Calculated properties

According to r²SCAN+rVV10, a single Rh adatom on uncoated InP(110) (remark: it lies within the top layers, so is no ordinary adatom) has an adatom–P bond length (shortest) at the most stable site of 2.43 Å, an adatom height at the lowest-energy site, relative to the outermost atom of the clean surface of -0.52 Å, a q_Bader at the most stable adsorption site of -0.20 e and an unsigned Hirshfeld spin moment of the adatom in its ground-state adsorption site of 0.50 μB.